rhombohedral Co2NbW (#160); DFT (r2SCAN); ΔEf 0.00 eV/atom